DFT results

AlIn3 in Pm-3m by GGA-PBEsol (remark: doubtful: the cell and its end members may not have kept one structure) → alloy formation energy referenced to the Fm-3m phases of aluminum and indium 111.1 meV/atom